Simulation summary

Within r2SCAN, a (001)-oriented surface of Au2Ta3 (I4/mmm) (7.6 Å slab) is found to have a mean density of states in a window of roughly ±0.2 eV centred on EF of 0.961 states/eV per atom.

A (100)-oriented surface of Ir2Si2U (P4/nmm) (4.1 Å slab) was studied in r2SCAN (remark: not the ground state), where its mean density of states in a window of roughly ±0.2 eV centred on EF equals 0.426 states/eV per atom, its near-EF spin polarization equals 35.04 % and its maximum spin magnetic moment on a single atom equals 2.145 μB.

The (001) surface of Pd2Au4In3 (C2/c) (5.1 Å film) was studied in r2SCAN (remark: doubtful), where its mean density of states in a window of roughly ±0.2 eV centred on EF equals 0.491 states/eV per atom.

Within r2SCAN, a (10-10)-oriented surface of Al3Ca2Pd (P6_3/mmc) (9.7 Å slab) is found to have a mean density of states in a window of roughly ±0.2 eV centred on EF of 0.467 states/eV per atom.

A (001)-oriented surface of η-AuSn4 (Ccce) (13.0 Å slab) was studied in PBEsol (remark: doubtful), where its mean density of states in a window of roughly ±0.2 eV centred on EF equals 0.474 states/eV per atom.

A (100) film of LaRhPdSbAs (about 9 Å thick (on the ordered crystal's own axes), with Ni for the outermost Rh) was studied in r2SCAN, where its mean density of states in a window of roughly ±0.2 eV centred on EF equals 0.521 states/eV per atom.

A (11-20) slab of CoCuSn4 (approx. thickness: 9 Å, orientation: {110} (parent cubic basis), substitution: In for outermost Sn) was studied in r2SCAN, where its mean density of states in a window of roughly ±0.2 eV centred on EF equals 0.555 states/eV per atom.

A (100)-oriented surface of Np (P4/nmm) (9.1 Å slab) was studied in r²SCAN+SOC, where its mean density of states in a window of roughly ±0.2 eV centred on EF equals 2.706 states/eV per atom.

A (100)-oriented surface of Ga2LaNiRh (P4/nmm) (6.4 Å slab) was studied in PBEsol (remark: doubtful), where its mean density of states in a window of roughly ±0.2 eV centred on EF equals 0.739 states/eV per atom.

Within HSE06, a (101)-oriented surface of B2CoCr2 (P4/mbm) (5.2 Å slab) is found to have a mean density of states in a window of roughly ±0.2 eV centred on EF of 0.274 states/eV per atom, a near-EF spin polarization of 1.56 % and a maximum spin magnetic moment on a single atom of 3.390 μB.

V3W2Mo3 (Immm) was studied in HSE06, where its mean density of states in a window of roughly ±0.2 eV centred on EF equals 0.456 states/eV per atom.

Within v2-sregTM, a (110)-oriented surface of HfMoZnZr (F-43m) (4.7 Å slab) is found to have a mean density of states in a window of roughly ±0.2 eV centred on EF of 1.285 states/eV per atom.

Within vdW-DF2, the (101) surface of IrNi5Zn4 (P4/mmm) (10.4 Å film) is found to have a mean density of states in a window of roughly ±0.2 eV centred on EF of 0.757 states/eV per atom.

Within rVV10, a (100)-oriented surface of CaRh2Si2 (I4/mmm) (4.0 Å slab) (remark: doubtful) is found to have a mean density of states in a window of roughly ±0.2 eV centred on EF of 0.618 states/eV per atom.

Within PBEsol, the (001) surface of Ti3MoC3 (Cmcm) (8.6 Å film) is found to have a mean density of states in a window of roughly ±0.2 eV centred on EF of 0.302 states/eV per atom.

Within r²SCAN+SOC, Ag2BaZn2 (I4/mmm) is found to have a mean density of states in a window of roughly ±0.2 eV centred on EF of 0.439 states/eV per atom.

Within r2SCAN, Co5CrGa4 (P4/mmm) is found to have a mean density of states in a window of roughly ±0.2 eV centred on EF of 0.448 states/eV per atom, a near-EF spin polarization of 30.77 % and a maximum spin magnetic moment on a single atom of 1.753 μB.

Within r2SCAN, Zr3Rh2AuAl3 (P-62m) is found to have a mean density of states in a window of roughly ±0.2 eV centred on EF of 0.329 states/eV per atom.

Within LDA, a (100)-oriented surface of Co3Ru2 (C2/m) (7.2 Å slab) is found to have a mean density of states in a window of roughly ±0.2 eV centred on EF of 1.969 states/eV per atom, a near-EF spin polarization of -8.31 % and a maximum spin magnetic moment on a single atom of 1.346 μB.

Within r2SCAN, MoPt5V4 (P4/mmm) is found to have a mean density of states in a window of roughly ±0.2 eV centred on EF of 0.665 states/eV per atom.

A (10-10)-oriented surface of RuV3Zr2 (P6_3/mmc) (9.0 Å slab) was studied in PBEsol, where its mean density of states in a window of roughly ±0.2 eV centred on EF equals 1.318 states/eV per atom.

Within BLYP, a (010) slab of InPt5 (approximately 12 Å thick) is found to have a mean density of states in a window of roughly ±0.2 eV centred on EF of 0.966 states/eV per atom.

Within HSEsol, a (10-11)-oriented surface of Mo6Ni7 (R-3m) (8.0 Å slab) is found to have a mean density of states in a window of roughly ±0.2 eV centred on EF of 0.733 states/eV per atom.

Within AM05, the (100) surface of TiNiGe2 (P4/nmm) (11.0 Å film) is found to have a mean density of states in a window of roughly ±0.2 eV centred on EF of 0.742 states/eV per atom.